Ga₄Al₂N₃AsP₂ (R3) by HSE06 (remark: doubtful: it includes the strain energy of another functional's geometry) => Ga₄Al₂N₃P₃–Ga₄Al₂N₃As₃ mixing energy (R3 endmembers as reference) 2.793 meV per atom
Ca₅Ge₃ (I4/mcm), neutral Ca vacancy (5-fold site), 32 atoms/cell by r2SCAN => mean outward NN displacement Δr around the defect 0.078 Å, max. displacement of host atoms 0.421 Å
NaPSe₃ (P1̄), (100) surface, slab thickness = 5.9 Å by r2SCAN => average nearest-neighbor distance 2.326 Å, distance between the top and bottom atomic planes of the slab 4.019 Å, minimum nearest-neighbour distance 2.121 Å
KPbF₂Br (Cmcm), (110) surface, slab thickness = 10.8 Å by N12-SX => conduction band minimum below the vacuum level 1.0 eV
CrB-type ZrSi, (100) surface, slab thickness = 11.2 Å by HSE06 => mean density of states in a window of roughly ±0.2 eV centred on EF 0.480 states/eV per atom
Mn₂FeCo, (112̄0)-oriented film, about 7 Å thick, with chromium in place of the outermost manganese by r2SCAN (remark: doubtful) => net spin moment 1.9 μ_B/atom
Pt₂Ag (I4₁/amd) by rMS-RPBEl => computed electronic band gap 0.0 eV
Lu₂Sc₂Cu₄O₄SeS₃ (I4mm) by PBEsol => heat of formation -2.0 eV/atom